Calculated properties

Ni6InGaN in No. 216 by RPA@r²SCAN → energy of mixing from Ni6In2N and Ni6Ga2N in the Fm-3m structure 12.71 meV/atom